Simulation summary

With N12, we obtain for tetragonal Ta₂Ga in I4/mmm, #139 a computed VBM–CBM gap of 0.0 eV.
Calculations on tetragonal Al₂AsBi in I4̄2d, #122 with DFT-HSE06 yield a computed VBM–CBM gap of 1.3 eV.
Calculations on TiAl3-type Pd₃In in I4/mmm, #139 (-1% biaxial strain parallel to (110)) with DFT-HSE06 yield a computed VBM–CBM gap of 0.0 eV.
With DFT-HSE06, we obtain for Fe7Ga in I4/mmm (-1.5% biaxial strain in the (110) plane) a computed VBM–CBM gap of 0.0 eV.
With DFT-HSE06, we obtain for rhombohedral Hf₂TiCN in R3m, #160 a computed VBM–CBM gap of 0.0 eV.
Calculations on trigonal BaSrGa₄O₈ in P3̄1m, #162 (with the lattice vectors of BaSrAl₄O₈) with RS-DDH yield a computed VBM–CBM gap of 6.1 eV.
With DFT-HSE06, we obtain for La6AsP3 in Cm a computed VBM–CBM gap of 0.0 eV.
Calculations on trigonal HfZr₄Se₁₀ in P3̄m1, #164 with r2SCAN0 yield a computed VBM–CBM gap of 1.9 eV.